Pd$_4$TiHf$_2$As$_4$ (Pm, #6) by DFT (r2SCAN) -> cell volume per atom 17.5 Å3/atom
C4H4Mo2N2O6 (Pbca) by r2SCAN+rVV10 -> electron m* (∥ a) 0.26 m_0, conduction-band effective mass along c 0.45 m_0
IrHF$_6$ (C2/m, #12) by r2SCAN+rVV10 -> electron density-of-states effective mass 13 m_0, CB effective density of states at room temperature 1.2e+21 per cm³, ΔE to next CB (same spin) 0.50 eV, effective hole mass 36 m_0, density-of-states mass m$_d$* for holes 20 m_0, N$_v$ at room temperature 2.2e+21 per cm³
Ca2LaAl (P4mm) by DFT (r2SCAN) -> Ca-3d N(E$_F$) per eV per Ca atom 0.36, La-5d N(E$_F$) per eV per La atom 0.60, La-4f N(E$_F$) per eV per La atom 0.056, Al-3p N(E$_F$) per eV per Al atom 0.25
CuAgYTe$_3$ (P2$_1$/m, #11) by r2SCAN+rVV10 -> first-neighbor distance r(Cu–Cu) 2.57 Å, nearest-neighbour Cu–Te distance 2.61 Å, nearest-neighbour Ag–Te distance 2.83 Å, nearest-neighbour Y–Te distance 3.09 Å
Pt$_3$Pd$_4$V (Immm, #71) by DFT (r2SCAN) -> heat of formation -0.28 eV atom⁻¹
RuAg$_3$Br$_7$ (Cm, #8) by r2SCAN+rVV10 -> Ag-4d N(E$_F$) per eV per Ag atom 0.067, Ru-4d N(E$_F$) per eV per Ru atom 0.43, Br-4p N(E$_F$) per eV per Br atom 0.078
Pt2Cu3Ga (C2/c) by DFT (r2SCAN) -> interband part of Im ε(ω) at a photon energy of 3 eV 9.0, interband part of Im ε(ω) at a photon energy of 5 eV 6.4